Calculated properties

1. Ga15Si2N15 (R3m, #160): r2SCAN hydrogenic donor ionization energy ED 21.3 meV, orbit radius of a donor electron in the hydrogenic model 30.7 Å, total (electronic + ionic) dielectric constant ε0 for screening of a point charge 11.0
2. MgHg2ZnSe4 (I-4, #82): r2SCAN+rVV10 hydrogenic donor ionization energy ED 6.6 meV, orbit radius of a donor electron in the hydrogenic model 77.5 Å, total (electronic + ionic) dielectric constant ε0 for screening of a point charge 14.1
3. MgHg2CdGe2Si2P8 (P-4, #81): r2SCAN hydrogenic donor ionization energy ED 15.4 meV, orbit radius of a donor electron in the hydrogenic model 32.9 Å, total (electronic + ionic) dielectric constant ε0 for screening of a point charge 14.0
4. Sr4O3F2 (R-3m, #166): r2SCAN hydrogenic donor ionization energy ED 121.04 meV, orbit radius of a donor electron in the hydrogenic model 4.8 Å, total (electronic + ionic) dielectric constant ε0 for screening of a point charge 13.8